First-principles data

Crystal & Space group & Functional & Reciprocal of the direction-averaged inverse hole effective mass [mₑ] \\
\hline
ZnSnO$_{2}$ & No. 99 & DFT (LDA) & 1.000 \\